With r2SCAN+SOC, we obtain for a neutral Cu-on-Au antisite (11-fold site) in Au4AgCu2 [Pbam] (28-atom cell, from the pure elements) (remark: doubtful: it includes the strain energy of another functional's geometry) a defect formation energy of 0.41 eV.